pre-reaction complex of the gas-phase ligand exchange Pt(CH₂CHCH₂)₂ + AlH₃ → PtH(CH₂CHCH₂) + AlH₂(CH₂CHCH₂), spin multiplicity 1 by ωB97M-V//ωB97X-D3(BJ) (remark: not checked against measurements) => enthalpy at 298 K relative to the separated reactants -70.5 kJ/mol
aqueous [Ti(C6H4O2)(H2O)4]⁺, octahedral, doublet, ligand bound by 2 phenolic O; ligand, in any protonation state: catecholate by ωB97M-V/SMD//B3LYP-D4 with no outer waters => HOMO energy -7.693 eV, LUMO energy (may be a diffuse state) 0.450 eV, continuum solvation energy -431.3 kJ/mol, dipole moment (about the center of mass) 20.47 D
α-alumina, nearest-neighbor La_Al–Zr_Al pair, charge 0, spin 1/2, about C3 symmetry, nucleus: Zr with 6 O at 2.08 to 2.13 Å, part of the defect and with the most spin by DD-PBE0 on HSE06 geometries => net spin on the atom (in its Voronoi cell) 0.629 electrons
cyclo[CH(SiI)CHCHCHCH] on Ni/Si-terminated NiSi(010) (b < a < c) by r2SCAN+rVV10//rev-vdW-DF2 (remark: the same calculation in rev-vdW-DF2 missed its lab check) => formation energy (against HI(g), SiH4(g), CH4(g) and H2(g)) 2.88 eV